A substitutional Co impurity at the S site (Co_S) (site 1 of 3) in monoclinic ZrS₃ (zirconium sulfide) (space group P2₁/m) (substituted fraction x = 1/24) was studied in LDA+U (remark: doubtful: the moment doesn't fit the electron count, so bands are partly filled on this k-mesh), where its net spin moment of the cell equals 1.104 μB and its largest spin moment on one atom equals 1.647 μB. A (001) slab of In₂Se (indium selenide) (≈9-Å-thick layer) was studied in DFT-PBEsol, where its density of states within about 0.2 eV of the Fermi level equals 0.381 states/eV per atom. Within BLYP, the (110) facet of monoclinic Au₃Sn₂Sb₂ (gold tin antimonide) (space group C2/m) (film 12.1 angstroms in thickness) is found to have a density of states within about 0.2 eV of the Fermi level of 0.473 states/eV per atom. The (101̄0) facet of hexagonal Sc₆FeSe₂ (scandium iron selenide) (space group P6̄2m) (film 12.7 angstroms in thickness) was studied in hybrid DFT (HSE06), where its calculated band gap equals 0.00 eV.